Computed values

optB86b-vdW predicts that C5H4F2OS2 [C2/c] has a theoretical band gap of 3.27 eV.
GGA-PBEsol predicts that Sr2GeO2Te2 [C2/m] has a volume of 22.6 Å³ per atom.
r2SCAN+rVV10 gives Zn2Pb3S5 [I4/mmm] a hole mass (harmonic mean over directions) of 0.359 m_e.
r2SCAN+rVV10 gives ReSnTe4 [P2/m] a density of 8.000 g/cm³, a mean distance to the nearest neighbour of 2.725 Å, a lattice constant a of 6.131 Å, a lattice constant b of 3.648 Å, a lattice constant c of 7.605 Å and a β of the conventional cell of 95.72 °.